First-principles data

PBEsol gives Fe2Pt2Ni3 (space group I4/mmm) an atomic volume of 12.2 Å³/atom.
r2SCAN gives Mg2La2Sb2N (space group I4/mmm) an atomic volume of 24.2 Å³/atom.
r2SCAN predicts that a (101)-oriented surface of TaNb2W3 (space group P4/mmm) (12.2 Å film) has a vacuum work function of 3.78 eV.
BEEF-vdW gives neutral Hf on the Te site (Hf_{Te}) (site 4 of 4) in Hf3TiSe4Te4 (space group P3m1) (36-atom cell) a N(E) within ~0.4 eV of EF of 0.491 states/eV per atom.
r2SCAN predicts that a (001)-oriented surface of Y2HfO5 (space group Cmcm) (16.1 Å film) has an IP of 4.55 eV.
r2SCAN predicts that the (100) surface of Nb3Rh7 (space group C2/m) (6.9 Å film) has a vacuum work function of 3.90 eV.
AM05 predicts that Ir substituting for Co (site 2 of 3) in Ru2Co3Ni5 (space group P3m1) (16.7% Ir) has a N(E) within ~0.4 eV of EF of 1.263 states/eV per atom, a spin polarisation of the electronic states near the Fermi level of -37.02 %, a M_tot per cell of 13.57 μ_B and a highest spin moment of any atom of 1.831 μ_B.
MACE-MPA-0 (machine-learned potential) predicts that CrCo3Rh5 (space group Imm2) has an atomic volume of 13.0 Å³/atom.